{"compound": "Cs₂Ge₂Br₃I₃", "space_group": "Cm", "system": "(001) biaxial strain, ε = -3.6%", "method": "PBEsol", "lattice strain Δd/d0 of the (001) planes [%]": 1.222}
{"compound": "WMoO₆", "space_group": "P4mm", "system": "(001) biaxial strain, ε = -1.5%", "method": "PBE", "remark": "doubtful", "lattice strain Δd/d0 of the (001) planes [%]": 2.506}
{"compound": "CsRbClI", "space_group": "P4mm", "system": "(001) biaxial strain, ε = -1.2%", "method": "PBEsol", "lattice strain Δd/d0 of the (001) planes [%]": 0.923}
{"compound": "Ba₂NbSnO₆", "space_group": "P4/mmm", "system": "(001) biaxial strain, ε = -0.75%", "method": "PBE", "lattice strain Δd/d0 of the (001) planes [%]": 0.508}
{"compound": "MgZn₃O₄", "space_group": "I4̄2m", "system": "(001) biaxial strain, ε = +1.5%", "method": "PBE", "lattice strain Δd/d0 of the (001) planes [%]": -2.253}
{"compound": "Nb₂SiC", "space_group": "P4/mmm", "system": "(001) biaxial strain, ε = +1%", "method": "PBE", "lattice strain Δd/d0 of the (001) planes [%]": -0.348}
{"compound": "α-cristobalite SiO2", "space_group": "P41212", "system": "+3.6% biaxial strain in the (001) plane", "method": "PBEsol", "lattice strain Δd/d0 of the (001) planes [%]": 1.413}
{"compound": "tetragonal La4310", "system": "(001) biaxial strain, ε = +0.8%", "method": "PBEsol", "lattice strain Δd/d0 of the (001) planes [%]": -0.785}
{"compound": "Sr₂RuNbO₆", "space_group": "I4/m", "system": "(001) biaxial strain, ε = -3%", "method": "PBE", "lattice strain Δd/d0 of the (001) planes [%]": 2.433}
{"compound": "PbSi₄Ge₅", "space_group": "I4̄m2", "system": "(001) biaxial strain, ε = -2%", "method": "r2SCAN", "lattice strain Δd/d0 of the (001) planes [%]": 1.441}
{"compound": "Na2Ni2CS", "space_group": "P4mm", "system": "-2% biaxial strain in the (001) plane", "method": "PBEsol", "lattice strain Δd/d0 of the (001) planes [%]": 2.436}
{"compound": "La2ScAlO6", "space_group": "I4/m", "system": "+0.8% biaxial strain in the (001) plane", "method": "PBEsol", "lattice strain Δd/d0 of the (001) planes [%]": -0.497}